Computed values

crystal & space group & system & functional & result \\
\hline
Y3Cu4W8O32As & C2 & - & HSEsol & computed VBM–CBM gap 2.3 eV \\
tetragonal BaCN2 & - & - & HSE06 hybrid DFT & computed minimum vertical gap between the valence and conduction bands 4.03 eV; computed Eg (with SOC) 3.83 eV \\
AgIn2SbTe2 & I-4m2 & - & r2SCAN meta-GGA & magnetization M 0.0 μ_B/atom \\
Nb7LiO12 & P21/c & - & HSE06 hybrid DFT & computed minimum vertical gap between the valence and conduction bands 0.71 eV \\
BiY3Se2 & P-3m1 & - & r2SCAN meta-GGA & V/N 26 Å³ per atom \\
GaSbO4 & Cmmm & - & DFT (PBEsol) & magnetization M 0.0 μ_B/atom \\
CuGeAsS & Pca21 & - & r2SCAN meta-GGA & shear modulus G 39 GPa; Young's modulus E 101 GPa \\
Al4Zr2C5 & R-3m & Al(i) center & r2SCAN meta-GGA & Al–host binding energy for a single guest atom 0.14 eV; single-Al insertion potential 0.05 V; ΔV_rel(Al_i) 6.4 Å³; change in total magnetic moment of the cell on adding one Al atom 0.00 μB \\